First-principles data

compound & symmetry & system & functional & remark & result \\
\hline
a-GaZnO (Ga:Zn = 1:2) & - & O atom (neighbours Ga at 1.81 Å (which has 4 O), Zn at 1.90 Å (4 O), Zn at 1.95 Å (5 O)), defect-free quenched configuration #2, spectral broadening 1 eV, measured ZnO peak used as the energy calibration standard & LAK with a full core hole on r2SCAN geometries & not checked against measurements; a learned potential made the glass & absorption cross-section at the only O K-edge peak 1.09 Mb \\
vacant O site near the boundary between non-crystalline ZrO2 and non-crystalline Al2O3 & - & 5.2 Å into the amorphous Al2O3 from interface 1, total charge 0, reaction: the O vacancy + H2 → 2 H on its cations & r2SCAN+rVV10 & one path at one site in one model; not checked against measurements & E_a (forward) 0.52 eV; energy of the transition state relative to the final state 2.04 eV; ΔE_rxn -1.52 eV \\
TiO2:Sr (rutile, 1 Sr_Ti + 1 V_O in 12 f.u.) & - & lowest-energy arrangement identified, zero stress, space group P1, ideal rutile cell setting with a ≤ b & DFT-LDA & the same calculation in r2SCAN+rVV10 missed its lab check; the rutile cell is probably only metastable; the rutile cell is partly reconstructed; the rutile cell can't hold a distortion that may lower it; the cell is polar, so this may be a frozen ferroelectric's response; undoped rutile TiO2 comes out much too soft & frequency of the soft mode polarized along a 82 cm-1; frequency of the b-polarised soft phonon 82 cm-1; c-axis soft-mode frequency 82 cm-1; soft-mode fraction of the ionic dielectric constant along a 0.14; soft-mode fraction of the ionic dielectric constant along b 0.16; soft-mode share of the c-axis lattice permittivity 0.10 \\
clean (0001) surface of Co & - & reaction SiH2Cl* → SiH2* + Cl* (further dissociation; following SiH2Cl2 → SiH2Cl* + Cl*; the grafted Si is bonded to three Co of the surface), 0.84 nm² supercell & rev-vdW-DF2//r2SCAN+rVV10 & not checked against measurements & energy of reaction -0.16 eV \\
Si/Ti-terminated Ti5Si3(0001) with adsorbed SiF2CH3 & - & - & rev-vdW-DF2 & the program warned about an electronic state & total net Bader charge summed over the adsorbate atoms -0.74 e; ΔWF on adsorption, 1.44 nm² per adsorbate -0.14 eV; largest harmonic frequency of the adsorbed species 3031 cm-1 \\
SiHCl3 adsorbed on Ni/Si-terminated NiSi(111) precovered with 7.8 Ni per nm² & - & 1.16 nm² cell & optB88-vdW//rev-vdW-DF2 & the same calculation in rev-vdW-DF2 missed its lab check on clean surfaces; an adsorbed state may be short-lived; it may split as it lands; it binds differently on the clean surface & ΔE_ads relative to the clean surface (positive = weaker adsorption) -1.07 eV \\
diamond-cubic Ge & Fd-3m & Al on Ge's site next to N on Ge's site, at the measured lattice, charge -1, spin 1/2, about Cs symmetry, nucleus: Ge with 3 Ge at 2.45 to 2.46 Å, with the most spin & DD-PBE0 on HSE06 geometries & this charge is never the stable one; the isotropic part lacks core polarization & a_iso(⁷³Ge) -161 MHz; b(⁷³Ge) (hyperfine tensor with A∥ = a + 2b) -16.3 MHz \\
SiH2I2 adsorbed on Si-terminated NiSi2(111) precovered with 15.6 Si per nm² & - & 1.15 nm² cell & RPBE//rev-vdW-DF2 & the same calculation in rev-vdW-DF2 missed its lab check on clean surfaces & adsorption energy E_ads (negative = bound) 0.28 eV; ΔE_ads relative to the clean surface (positive = weaker adsorption) 0.03 eV \\
perovskite KNbO3 & - & (111) film at +2% biaxial strain, space group Cm, pseudocubic axes a ≤ b ≤ c & PBEsol on r2SCAN+rVV10 geometries & not checked against measurements & average Born effective charge of O along the a axis -2.90 e; bb component of the Born effective charge tensor averaged over O sites -2.88 e; average Born effective charge of O along the c axis -2.88 e \\
AuAl2 & Fm-3m & Rh migration by the vacancy mechanism, on Al's site, paired with a vacancy of Al & optB86b-vdW on r2SCAN geometries & not checked against measurements; activation energies built on it missed their lab check & migration energy for three-dimensional diffusion 1.92 eV; energy of the highest solute–vacancy exchange transition state above the lowest-energy solute–vacancy pair 1.92 eV \\
Si–N bond-breaking reaction between OH⁻ and a cluster mimicking silicon nitride (SiF3-NHSiH3) under aqueous conditions & - & 2 added explicit waters, c(etchant) = 1 mol/L, associative path instead of the lowest path located & r2SCAN-D4/SMD//B3LYP-D4 & this method missed its lab check; ωB97M-V's Si-N barriers are far below those from measured etch rates & free energy of activation ΔG_act (25 °C, max. rise from reactants or any prior minimum) 55.1 kJ mol⁻¹ \\
reaction Ti(CH3)2Cp2(g) + 2/3 Si3H8(g) → TiSi2(s) + 2 CpH(g) + 1/2 C2H4(g) + 5/3 H2(g) + CH4(g) & - & - & rev-vdW-DF2 & this method missed its lab check, putting depositions too far uphill & reaction energy (electronic) -0.46 eV; reaction free energy at 200 °C with each gas at 1 bar -2.57 eV; reaction free energy at 300 °C with each gas at 1 bar -3.00 eV; reaction free energy at 400 °C with each gas at 1 bar -3.42 eV \\
aqueous-phase reaction H3PO4 + Ga(OH)2(OGaCl2(H2O))(H2O) -> P(O)(OH)2(OGaCl2(H2O)) + Ga(OH)3(H2O) & - & 1 M undissociated species in pure water, implicit solvent only & ωB97M-V/C-PCM//B3LYP-D4 & checked against only a few measurements & Gibbs free energy change for the reaction at 25 °C 13.0 kJ mol⁻¹ \\
amorphous multicomponent oxide with In, Ga and Zn cations in a mole ratio of 1:1:4 & - & Ga atom (bonded to 4 O; 3.16 Å from the defect) at an O vacancy holding one H (charge +1; as H on metal; the missing O was bonded to 1 In, 1 Ga and 2 Zn; nearest metals Ga at 1.8 Å, Zn at 2.0 Å, In at 2.5 Å, Zn at 2.6 Å and Ga at 3.2 Å) & LAK on r2SCAN geometries & such values missed their lab check; a learned potential made the glass & gallium-71 quadrupolar coupling C_Q -9.0 MHz \\
wurtzite AlN & P63mc & interstitial O, net spin 0 μB at charge 0 and 1 μB at charge -1 & r2SCAN meta-GGA & one charge is never the lowest (negative U); such values missed their lab check & relaxation energy in charge state 0, from the equilibrium geometry of charge state -1 2.34 eV \\
rock-salt MgO with 1 Al for Mg and 1 Li for Mg in 16 formula units & - & lowest arrangement found, stress-free, space group I4/mmm, pseudocubic axes a ≤ b ≤ c, single domain at 0 K and fixed strain & DFT (PBEsol) & the same calculation in r2SCAN+rVV10 missed its lab check; r2SCAN+rVV10 misses the rise in permittivity seen in real (Be,Mg)O films & average static permittivity ⟨ε_s⟩ 10.9; ε_s along a 10.9; ε_b(0) 10.9; static dielectric constant along c 10.8 \\
freestanding rutile-type TiO2 (P42/mnm) nanosheet with (110) faces and a thickness of 6 cation layers & - & p(2×1), clean surfaces, 2 Dy on Ti sites plus 1 O vacancy per 38 Å², dopants one cation layer below the surface & one-shot HSE06 on r2SCAN+rVV10 orbitals and geometries & not checked against measurements; one-shot gaps come out too wide in this compound; the k-mesh can miss a band edge; 4f levels left out & electron affinity (EA) at the face closest to the dopants 4.61 eV; surface electron affinity on the side of the slab furthest from the dopant atoms 4.35 eV; calculated energy gap (counting any surface states) 4.02 eV \\
[WO2F2(OH)2]³⁻(aq) & - & octahedral structure, 2S + 1 = 2 & ωB97M-V/SMD//B3LYP-D4 with no outer waters & - & HOMO energy -5.518 eV; LUMO energy (may be a diffuse state) 1.150 eV; solvation energy ΔE_solv in implicit solvent -1959.9 kJ mol⁻¹; electric dipole moment μ (centre-of-mass origin) 5.14 D \\
amorphous In2O3 & - & O atom (bonded to 4 In; 3.19 Å from the defect) at an O vacancy holding one H (charge +1; as H on metal; the missing O was bonded to 4 In; nearest metals In at 2.0 Å, In at 2.1 Å, In at 2.2 Å, In at 2.9 Å and In at 3.5 Å) & LAK on r2SCAN geometries & such values missed their lab check; a learned potential made the glass & ¹⁷O QCC (C_Q) 5.04 MHz \\
surface reaction H2O_ads + I_ads → HI_ads + OH_ads on Al-terminated Ni2Al3(10-11) & - & - & r2SCAN+rVV10//rev-vdW-DF2 & not checked against measurements & ΔE of reaction with adsorbates at infinite separation 0.85 eV \\
gaseous CoCl2(NCMe) & - & name: (acetonitrile)dichlorocobalt & binary-encounter-Bethe (BEB) theory on G0W0 levels//ωB97X-D3(BJ) & not checked against measurements & σ_ion (total, electron impact, 70 eV) 16.2 Å²; σ_ion (total, electron impact, 100 eV) 16.1 Å²; σ_ion (total, electron impact, 200 eV) 13.3 Å²; σ_ion (total, electron impact, 500 eV) 8.22 Å²; σ_ion (total, electron impact, 1000 eV) 5.10 Å² \\
α-quartz SiO2 & P3221 & S on O's site next to interstitial F, charge +1, C1 symmetry, atom: the defect's F, with 1 S, 7 O and 4 Si as neighbours & PBEsol at r2SCAN's lattice & - & ω_E (stiffest axis, all other atoms clamped) 637 cm-1 \\
dimolybdenum carbide (Mo2C) & Pbcn, orthorhombic & Li interstitial defect (Li(i)) & RPBE on r2SCAN geometries & not checked against measurements & solution energy of Li relative to bulk Li 2.97 eV \\
a single S adatom on Al(100) & - & - & transition-state theory on PBEsol with r2SCAN+rVV10's prefactor & the same calculation in r2SCAN+rVV10 missed its lab check on barriers & surface-diffusion hop rate per path, lowest-barrier direction, 25 °C 5.4e+08 s⁻¹; surface-diffusion hop rate per path, lowest-barrier direction, 100 °C 3.2e+09 s⁻¹; surface-diffusion hop rate per path, lowest-barrier direction, 250 °C 2.5e+10 s⁻¹; surface-diffusion hop rate per path, lowest-barrier direction, 400 °C 7.6e+10 s⁻¹ \\